Computed values

Cu4Zr3Si4 [Immm, No. 71]
functional: r²SCAN, for the best-conducting or the mean polarisation
lowest plasmon energy (best-conducting or mean polarization): 17.78 eV

TaNaN2 [P2/c, No. 13]
functional: HSE06
calculated Eg: 2.33 eV

Cd2Lu [P6/mmm, No. 191]
functional: r²SCAN+rVV10
average volume per atom: 22.6 Å3/atom

KCuO [Cmcm]
functional: HSE06
calculated Eg: 2.47 eV